Calculated properties

Crystal	Space group	Theory	Result
ordered In0.5Ga0.5Se	C2/c	PBEsol	D_calc 5.772 g/cm3; average nearest-neighbour interatomic distance 2.613 Å; lattice parameter a 10.10 Å; lattice parameter b 7.932 Å; cell parameter along the c axis 6.271 Å; conventional unit-cell parameter β 128.4 deg
Pd2Cu3In3	P-62m	r2SCAN	D_calc 9.348 g/cm3; average nearest-neighbour interatomic distance 2.646 Å; lattice parameter a 6.852 Å; cell parameter along the c axis 3.268 Å; ⟨dNN⟩ (Cu site, 12-fold coordination) 2.895 Å